Calculations on the gas-phase DEA reaction RuI$_4$ + e⁻ → RuI$_3$⁻ + I with PBE0-D3(BJ)//ωB97X-D3(BJ) (remark: not checked against measurements) yield a thermodynamic energy threshold E$_{thr}$ at 0 K of -1.90 eV.
Calculations on substitutional lithium on the aluminum site in wurtzite aluminium nitride (No. 186) (charge -2, atom: N with 3 Al at 1.81 to 1.82 Å and 1 Li at 2.02 Å, 2.0 Å from the defect) with PBEsol ΔSCF on r2SCAN geometries (remark: such values missed their lab check) yield a N 1s core-level shift relative to the perfect crystal of -2.05 eV.
With HSE06 on r2SCAN geometries, we obtain for an O atom (bonded to 1 In and 3 Zn at 1.99 to 2.20 Å) (the lower in coupling of 2 such) in amorphous In-Zn oxide (In:Zn = 1:2) (defect-free, quenched sample 1) (remark: such values missed their lab check; a learned potential made the glass) a ¹⁷O quadrupolar coupling constant C_Q of 2.51 MHz.
With r²SCAN, we obtain for cubic elemental silicon (No. 227) ([221] tensile deformation with full transverse and shear relaxation) a minimum eigenvalue of the acoustic tensor at 20% tensile strain of 5.7 GPa.
Calculations on the reactant complex of the gas-phase oxidative addition Ru(tmm)(CO)2 + N2H4 → Ru(NH2)2(tmm)(CO)2 (singlet; tmm: trimethylenemethane) with ωB97X-D3(BJ) yield a S$_{rel}$ (298 K, 1 bar, separated reactants as zero) of -167.0 J/(mol K) and a sum of Hirshfeld charges on the atoms of the first reactant of -0.20 e.
With harmonic transition-state theory on optB88-vdW//rev-vdW-DF2, we obtain for the reaction CH3NH2* → CH3* + NH2* on Ru(10-15) (remark: the same calculation in rev-vdW-DF2 missed its lab check on barriers) a log10 of the forward rate coefficient in s⁻¹ at 200 °C of -4.1, a log10 of the forward rate coefficient in s⁻¹ at 300 °C of -1.1, a log10 of the forward rate coefficient in s⁻¹ at 400 °C of 1.0, a base-10 logarithm of the per-site reverse rate constant in s⁻¹ at 300 °C and unit coverages of -10.0 and a reactive sticking coefficient at 300 °C (log10) of -4.3.
Calculations on a Zn atom (bonded to 4 O; 3.47 Å from the defect) at interstitial H (charge -1; as H on metal; nearest metals Zn at 1.6 Å, Zn at 1.7 Å, Ga at 2.8 Å, Zn at 3.3 Å and Ga at 3.3 Å) in amorphous phase of In-Ga-Zn-O with 2:1:2 cation stoichiometry with LAK on r2SCAN geometries (remark: such values missed their lab check; a learned potential made the glass; usually not the lowest form at this charge) yield a ⁶⁷Zn quadrupolar coupling constant C_Q of 22.4 MHz.
Calculations on tricarbonyl(trimethylenemethane)ruthenium adsorbed on a full inhibitor layer of pyridine (bound by pyridine + H* → C5H6N*; 1.4 per nm²) on amorphous TiO2 with 4.1 OH per nm² (1.46 nm² cell) with HSE06-D3(BJ)//r2SCAN+rVV10 (remark: not checked against measurements; one patch of a glass that a learned potential made; the reference layer relaxed to a lower form) yield an adsorption energy of the intact molecule, negative when bound of -0.84 eV.
With rev-vdW-DF2, we obtain for SiF$_3$I* → SiF$_3$* + I* on the Si-terminated (10$\bar{1}$1) surface of hexagonal MoSi$_2$ (remark: this method missed its lab check) an E$_a$ from the adsorbed reactant of 0.38 eV and a transition-state energy relative to the gas-phase reactant of 0.02 eV.
Calculations on a Si atom (bonded to 4 O at 1.57 to 1.65 Å; 0.5 Å into the amorphous SiO2 from the interface) in a stack of amorphous SiO2 on β-Ga2O3(010) with r2SCAN ΔSCF on HSE06 geometries (remark: atoms' shifts narrowly missed their lab check; one small model of the interface; the frozen core made Si's shifts 12% too large in test molecules) yield a Si 2p CLS vs. mean BE inside a-SiO$_2$ of 0.17 eV.
With r2SCAN+rVV10, we obtain for the reaction O-H* + MoO2Cl2 → O-MoO2Cl* + HCl at a full inhibitor layer of pyrrole (bound by pyrrole + OH* → C4H4N* + H2O; 2.7 per nm²) on amorphous Al2O3 with 7.2 OH per nm² (1.11 nm² cell) (remark: not checked against measurements; one patch of a glass that a learned potential made; the slab has a lower form) an apparent barrier (transition state vs. separated reactants) of 0.14 eV, a surface reaction barrier starting from the adsorbed state of 1.20 eV, an energy change of reaction from isolated reactants to adsorbed products of -0.20 eV and a net reaction energy with reactants and products at infinite separation of 0.09 eV.
Calculations on an O atom (bonded to 4 Ga; 2.41 Å from the defect) at interstitial H (charge +1; as a hydroxyl; nearest metals Ga at 2.3 Å, Ga at 2.4 Å, Ga at 2.5 Å, Ga at 2.7 Å and Ga at 3.1 Å) in amorphous Ga2O3 with HSE06 on r2SCAN geometries (remark: such values missed their lab check; a learned potential made the glass; the sign means little, as η is near 1) yield a ¹⁷O quadrupolar coupling constant C_Q of -1.92 MHz.